Computed values

We ran r2SCAN+rVV10 on amorphous Al–Hf–Sr–Y–O (15.5 at.% Al, 9.9 at.% Hf, 8.3 at.% Sr, 6 at.% Y and 60.3 at.% O) (remark: a learned potential made the glass) and found that its amorphous limit of thermal conductivity (Cahill–Pohl) at 300 K is 0.94 W/m·K, its Cahill–Pohl κ_min(T → ∞) is 1.1 W/m·K, its vL is 5.17 km/s and its transverse speed of sound is 2.76 km/s.

When amorphous InAsSe (atomic ratio In:As:Se = 5:32:63) is calculated with r2SCAN+rVV10 (remark: a learned potential made the glass; its conductivities tend to be high), the amorphous limit of thermal conductivity (Cahill–Pohl) at 300 K is 0.26 W/m·K, the Cahill–Pohl κ_min(T → ∞) is 0.26 W/m·K, the vL is 2.19 km/s and the transverse speed of sound is 1.14 km/s.

We ran r2SCAN+rVV10 on amorphous GeAsSe (atomic ratio Ge:As:Se = 28:41:31) (remark: a learned potential made the glass; its conductivities tend to be high) and found that its amorphous limit of thermal conductivity (Cahill–Pohl) at 300 K is 0.36 W/m·K, its Cahill–Pohl κ_min(T → ∞) is 0.36 W/m·K, its vL is 2.77 km/s and its transverse speed of sound is 1.54 km/s.

When amorphous Ta–Ga–Hf–O (22 at.% Ta, 5.2 at.% Ga, 3.4 at.% Hf and 69.5 at.% O) is calculated with r2SCAN+rVV10 (remark: a learned potential made the glass), the amorphous limit of thermal conductivity (Cahill–Pohl) at 300 K is 0.77 W/m·K, the Cahill–Pohl κ_min(T → ∞) is 0.83 W/m·K, the vL is 4.05 km/s and the transverse speed of sound is 2.22 km/s.

When amorphous In–Ga–Sn–Zn–O (19.4 at.% In, 7.5 at.% Ga, 7.1 at.% Sn, 5.6 at.% Zn and 60.3 at.% O) is calculated with r2SCAN+rVV10 (remark: a learned potential made the glass), the amorphous limit of thermal conductivity (Cahill–Pohl) at 300 K is 0.94 W/m·K, the Cahill–Pohl κ_min(T → ∞) is 1.1 W/m·K, the vL is 5.16 km/s and the transverse speed of sound is 2.61 km/s.

We ran r2SCAN+rVV10 on amorphous BN:H (67 at.% B, 9 at.% N and 24 at.% H, mass density 1.426 g cm⁻³) (remark: a learned potential made the glass) and found that its amorphous limit of thermal conductivity (Cahill–Pohl) at 300 K is 1.5 W/m·K, its Cahill–Pohl κ_min(T → ∞) is 2.1 W/m·K, its vL is 7.92 km/s and its transverse speed of sound is 4.89 km/s.

We ran r2SCAN+rVV10 on amorphous SiC0.544N0.211 (mass density 2.736 g cm⁻³) (remark: a learned potential made the glass) and found that its amorphous limit of thermal conductivity (Cahill–Pohl) at 300 K is 1.5 W/m·K, its Cahill–Pohl κ_min(T → ∞) is 2.2 W/m·K, its vL is 9.63 km/s and its transverse speed of sound is 5.93 km/s.

We ran r2SCAN+rVV10 on amorphous Si–Al–Sr–O (29.4 at.% Si, 3.1 at.% Al, 2.1 at.% Sr and 65.5 at.% O) (remark: a learned potential made the glass) and found that its amorphous limit of thermal conductivity (Cahill–Pohl) at 300 K is 1.0 W/m·K, its Cahill–Pohl κ_min(T → ∞) is 1.2 W/m·K, its vL is 5.68 km/s and its transverse speed of sound is 3.44 km/s.

When amorphous Al–Te–O (28.6 at.% Al, 9.5 at.% Te and 61.9 at.% O) is calculated with r2SCAN+rVV10 (remark: a learned potential made the glass), the amorphous limit of thermal conductivity (Cahill–Pohl) at 300 K is 1.1 W/m·K, the Cahill–Pohl κ_min(T → ∞) is 1.3 W/m·K, the vL is 5.78 km/s and the transverse speed of sound is 3.28 km/s.

When amorphous Si73C27 at 2.199 g/cm³ is calculated with r2SCAN+rVV10 (remark: a learned potential made the glass), the amorphous limit of thermal conductivity (Cahill–Pohl) at 300 K is 1.1 W/m·K, the Cahill–Pohl κ_min(T → ∞) is 1.4 W/m·K, the vL is 7.66 km/s and the transverse speed of sound is 4.81 km/s.

We ran r2SCAN+rVV10 on amorphous SiN0.124 (mass density 2.512 g cm⁻³) (remark: a learned potential made the glass) and found that its amorphous limit of thermal conductivity (Cahill–Pohl) at 300 K is 1.1 W/m·K, its Cahill–Pohl κ_min(T → ∞) is 1.4 W/m·K, its vL is 7.99 km/s and its transverse speed of sound is 4.47 km/s.

We ran r2SCAN+rVV10 on amorphous Si–La–O (30.8 at.% Si, 3 at.% La and 66.2 at.% O) (remark: a learned potential made the glass; the cells have voids) and found that its amorphous limit of thermal conductivity (Cahill–Pohl) at 300 K is 0.98 W/m·K, its Cahill–Pohl κ_min(T → ∞) is 1.1 W/m·K, its vL is 5.43 km/s and its transverse speed of sound is 3.25 km/s.